Within r²SCAN+rVV10, lanthanum lead antimonide (La5Pb2Sb) (space group Pbam) (treated as non-magnetic) is found to have a ΔEf of -0.8 eV/atom. Sm2MnTiO6 (space group P21/c) was studied in r²SCAN+U+rVV10 (remark: 4f levels left out), where its calculated bandgap energy equals 2.1 eV. Within DFT (r2SCAN), zirconium chromium antimonide (Zr5CrSb2) (space group I4/mcm) is found to have an atomic volume of 22 Å^3/atom. Within DFT (r2SCAN), copper zinc aluminum sulfide (CuZn2AlS4) (space group I-4) is found to have a ΔEf of -1.0 eV/atom. Ti47AgIn16 intermetallic (space group Cm) was studied in DFT (r2SCAN), where its calculated bandgap energy equals 0.0 eV. Within r²SCAN+rVV10, In7RhAs8S32 (space group I-4) is found to have a calculated bandgap energy of 0.8 eV. CaMg5P4 (space group P-3m1) was studied in hybrid DFT (HSE06), where its ΔEf equals -0.9 eV/atom. ordered Ga0.5Al0.5N (space group P3m1) was studied in hybrid DFT (HSE06), where its HSE06 minimum same-k energy spacing from the lowest conduction band to the next near the conduction band minimum (up to 5 eV) equals 2.68 eV. scandium telluride (ScTe4) (space group P4/mcc) was studied in r²SCAN+rVV10, where its bulk modulus B0 equals 30 GPa. copper cadmium gallium telluride (CuCd2GaTe4) (space group I-42m) was studied in DFT (r2SCAN), where its atomic volume equals 31 Å^3/atom. Within r²SCAN+rVV10, La2Ni2In intermetallic (space group Pbam) is found to have a density of 7.54 g cm⁻³, an energy relative to competing phases of -3 meV/atom, a cohesive energy of 4.63 eV/atom and a N(EF) of 0.60 per eV per atom. Within hybrid DFT (HSE06), strontium tungsten oxide (Sr3W2O9) (space group C2/c) is found to have a calculated min. direct gap of 4.45 eV, a calculated band gap in the presence of spin-orbit coupling of 4.39 eV, a density of 7.08 g cm⁻³ and an energy relative to competing phases of 32 meV/atom.